Calculated properties

When the coincidence interface of Mo(001) with TiN(001) (periodic interface cell with 8:9 surface cells, 45° between the lattices, TiN strain -0.7% × -0.7%) is calculated with DFT-r2SCAN (remark: this method missed its lab check; an idealized interface; a lower structure may exist), the thermodynamic work of adhesion is 2.26 J m⁻² and the W_sep, each face keeping its interfacial atoms is 2.38 J m⁻².

When the hcp Ru(0001) / Pnma Ru2Si(010) junction (from bottom to top, interface supercell of 12:2 surface cells, strain no more than 2.6%, close-packed rows 5° off those of the crystal before) is calculated with RPBE (remark: the same calculation in r2SCAN missed its lab check; an idealized interface), the adhesion work of Ru2Si atop Ru is 3.78 J m⁻².

When the fcc Ir(111) / 1 atomic plane of hcp Ru(0001) / fcc Ir(111) junction (listed from the bottom up, strained by up to 0.4%, close-packed rows parallel, the two leads twinned) is calculated with DFT-r2SCAN (remark: this method missed its lab check; an idealized interface), the work of adhesion between the ruthenium and the upper iridium is 5.71 J m⁻².

When the Si-terminated fluorite NiSi2(111) / 4 atomic planes of bcc Ta(110) / Si-terminated fluorite NiSi2(111) junction (listed from the bottom up, matched at 5:8:5 surface cells, strained by up to 1.2%, each crystal's close-packed rows turned from the last one's by 25° then 25°, the two leads aligned) is calculated with DFT-r2SCAN (remark: this method missed its lab check; an idealized interface), the ideal work of adhesion between the tantalum layer and the NiSi2 above it is 3.33 J m⁻².

We ran DFT-PBEsol on the bcc W(110) / 4 atomic planes of bcc Mo(110) / bcc W(110) junction (listed from the bottom up, strained by up to 0.4%, close-packed rows parallel) (remark: the same calculation in r2SCAN missed its lab check; an idealized interface) and found that its work of adhesion between the molybdenum and the upper tungsten is 6.71 J m⁻².

When the coincidence interface of Ir(111) with N-terminated WC-type TaN(0001) (periodic interface cell with 16:13 surface cells, 13.9° between the lattices, TaN strain 2.7% × 2.7%) is calculated with DFT-r2SCAN (remark: this method missed its lab check; an idealized interface; its electronic or magnetic state is unsure; the parted face is only metastable), the thermodynamic work of adhesion is 2.29 J m⁻².

When the Al-terminated θ-CuAl2(110) / CsCl-type IrAl(110) junction (from bottom to top, interface supercell of 5:8 surface cells, strain no more than 0.1%, close-packed rows 22° off those of the crystal before) is calculated with RPBE (remark: the same calculation in r2SCAN missed its lab check; an idealized interface; a lower structure may exist), the work of adhesion per unit area for IrAl atop CuAl2 is 2.16 J m⁻².

We ran DFT-r2SCAN on the hcp Ru(0001) / 4 atomic planes of bcc Mo(110) / hcp Ru(0001) junction (listed from the bottom up, matched at 15:14:15 surface cells, strained by up to 1.8%, each crystal's close-packed rows turned from the last one's by 11° then 11°) (remark: this method missed its lab check; an idealized interface) and found that its work of adhesion between the molybdenum and the upper ruthenium is 4.97 J m⁻².